Computed values

## monoclinic HfO2 in P21/c, Sr on Hf's site next to interstitial Li, net spin 1 μB at charge 0 and 0 μB at charge -1, in a metastable form at charge -1
HISS results
remark: one charge is never the lowest (negative U); this method missed its lab check
transition level above valence band (0/-1): 1.41 eV
transition level below conduction band (0/-1): 5.16 eV

## amorphous SiO2 with 1.4 free OH per nm², ligand transfer O* + TaF5 → O-TaF4* + F*, which hands F to a top Si atom (originally bonded to 4 O), 1.45 nm² cell
ωB97M-V//r²SCAN+rVV10 results
remark: not checked against measurements; one patch of a glass that a learned potential made; the site is in a strained three-membered ring; the surface is metastable, as it has a lower form
adsorption energy before reaction (negative if bound): -1.36 eV
reaction energy (from the separated reactants to the product, at the best site found): -2.46 eV